Computed values

1. 3C-carborundum: DFT-r2SCAN energy difference ΔE with respect to the R3m phase -0.62 meV/atom